Calculated properties

r2SCAN ΔSCF on r2SCAN+rVV10 geometries predicts that a surface Ru atom (bonded to 9 Ru, and to O of the adsorbate; level with the adsorbate-free surface's top heavy atom) beside intact adsorbed BuPO3H2 on bare Ru(0001) slab (coverage = 0.63/nm2) (remark: its lab check passed, but had no case like this) has a Ru 3d5/2 binding energy (referenced to the Fermi level, calibrated to one measured line) of 279.86 eV, a ΔBE(Ru 3d5/2) vs. the substrate peak of -0.14 eV, an initial-state term of ΔEB(Ru 3d5/2) relative to the substrate line of -0.06 eV and a relaxation contribution to the Ru 3d5/2 chemical shift with respect to the substrate peak of -0.08 eV.